formula, space group, system, theory, remark, result, measured
half-Heusler ScPtSb, -, -, optB88-vdW, -, formation enthalpy -1.13 eV atom⁻¹, -
rhombohedral AgScSe2, R-3m, -, DFT-r2SCAN, -, volumetric mass density 5.859 g/cm³; mean distance to the closest neighbouring atom 2.767 Å; unit-cell parameter a 3.930 Å; lattice constant c 19.75 Å; mean distance d_avg of the 6 nearest atoms from the Sc site 2.729 Å, "AgScSe2 (orthorhombic, AgErSe2 type, P212121): density 5.33 g/cm³ (X-ray density)"
rhombohedral Ga3ScO6, R-3, -, DFT-r2SCAN, -, volume per atom 10.5 Å3/atom, -
trigonal Zn6S3Se2Te, P3m1, ε_biax = +0.75% in the (0001) plane, DFT (LDA), -, volume per atom 21.3 Å3/atom, -
hexagonal CsIrTe2, P6_3/mmc, -, DFT-HSE06, -, stiffness matrix element C13 25.65 GPa; stiffness matrix element C33 59.48 GPa; stiffness matrix element C44 21.31 GPa; isotropic Poisson ratio (VRH) 0.265; longitudinal sound speed in the polycrystalline material 3.287 km/s; polycrystalline transverse sound velocity 1.859 km/s, -
orthorhombic Mo2AlRh, Cmmm, -, DFT-HSE06, -, volume per atom 14.5 Å3/atom, -
rhombohedral Na2PbHgCl6, R3, under uniaxial strain of +1.5% in the [1-100] direction, DFT-r2SCAN, -, total energy per atom referenced to zero strain 0.359 meV per atom; tension-positive uniaxial stress 0.286 GPa, -
sudovikovite (PtSe2), -, under uniaxial strain of +1.5% in the [11-20] direction, HSE12s+SOC, -, theoretical bandgap 0.00 eV, "PtSe2 (1T, P-3m1): band gap 0.62 eV (film, bilayer, scanning tunneling spectroscopy)"
tetragonal MgVGe, P4/nmm, under 6 GPa, r2SCAN+SOC, -, density of states N(E) averaged over approximately EF ± 0.2 eV 0.495 states/eV per atom, -
rhombohedral LaAlB2O6, R-3, -, r2SCAN+D3(BJ)-ATM, doubtful, electron band mass 3.69 mₑ, -
tetragonal ScRu2P2, I4/mmm, -, r2SCAN-L, -, density of states N(E) averaged over approximately EF ± 0.2 eV 0.403 states/eV per atom, -
monoclinic CrCuSe4, P2/m, -, DFT-HSE06, -, formation enthalpy -0.38 eV atom⁻¹, -